First-principles data

Task: estimate the MGGAC result for the (110) surface plane of Hf5CN4 (No. 12) (12.1-Å-thick slab).
Answer: calculated band gap 0.0 eV